First-principles data

We ran RS-DDH on mercury replacing cadmium (HgCd) (site 1 of 2) in Cd<sub>3</sub>ZnTe<sub>4</sub> (I-42m, tetragonal) (1 out of 12) and found that its theoretical largest energy gap near the Fermi level is 1.308 eV and its theoretical gap between the highest occupied and lowest unoccupied levels is 1.308 eV. We ran PBEsol on platinum replacing zinc (PtZn) in zinc metasilicate ilmenite (dopant: Pt, 12.5%) and found that its total magnetization of the cell is 2 Bohr magnetons and its largest on-site spin moment is 1.204 Bohr magnetons. When a (100) slab of Rh2UGe2 (P4/nmm) (6.2 Å film) is calculated with r²SCAN (remark: not the ground state), the density of states N(E) averaged over approximately E<sub>F</sub> ± 0.2 eV is 1.148 states/eV per atom and the electron spin polarization in an energy window around E<sub>F</sub> is -5.64 %. We ran LDA on La5ZnPb3 (P63/mcm) (remark: doubtful: it includes the strain energy of another functional's geometry) and found that its ΔE<sub>f</sub> is -0.50 eV/atom. When a (0001) film of NbAu4 (about 12 Å thick ({111} on the underlying cubic axes), with Hg for the outermost Au) is calculated with PBEsol+SOC, the density of states N(E) averaged over approximately E<sub>F</sub> ± 0.2 eV is 0.611 states/eV per atom. When lutetium replacing scandium (LuSc) in strontium scandate (SrSc<sub>2</sub>O<sub>4</sub>) (Cmcm, orthorhombic) (1 out of 12) is calculated with r²SCAN, the energy of substitution is 0.16 eV. We ran r²SCAN on copper replacing silver (CuAg) in Ca<sub>3</sub>Pd<sub>2</sub>Ag (P4/mmm, tetragonal) (1 out of 4) and found that its lattice parameter a is 3.555 Å, its lattice parameter c is 10.68 Å, its average distance from the dopant site to its 14 nearest neighbors is 3.329 Å and its per-atom volume change ΔV/V<sub>0</sub> is -0.950 %. When selenium replacing sulfur (SeS) (site 3 of 7) in Hf<sub>2</sub>Zr<sub>2</sub>S<sub>7</sub>Te (Pm, monoclinic) (1 out of 14) is calculated with LDA, the density of states N(E) averaged over approximately E<sub>F</sub> ± 0.4 eV is 0.160 states/eV per atom. We ran HSE06 on B substituting for N (next to 1 Hf, 4 Nb and 1 Ti) in HfTi2NbN4 (P4mm) (1 in 16) and found that its density of states N(E) averaged over approximately E<sub>F</sub> ± 0.4 eV is 0.310 states/eV per atom. When Sc<sub>11</sub>Ti<sub>2</sub>Cu<sub>13</sub>O<sub>26</sub> (P1, triclinic) (dopants on mutually distant sites) is calculated with r²SCAN0, the theoretical gap between the highest occupied and lowest unoccupied levels is 3.556 eV, the total magnetization of the cell is 2 Bohr magnetons and the largest on-site spin moment is 0.789 Bohr magnetons. We ran PBEsol on a neutral tantalum vacancy defect (VTa) in Ta<sub>2</sub>PtAl<sub>3</sub> (R-3m, rhombohedral) (24-atom supercell) and found that its density of states N(E) averaged over approximately E<sub>F</sub> ± 0.4 eV is 0.509 states/eV per atom. We ran r²SCAN on Cd<sub>2</sub>HgSSe<sub>2</sub> (110) (Cmc2<sub>1</sub>, orthorhombic) (12.8 Å thick layer) and found that its VBM depth below vacuum is 5.94 eV.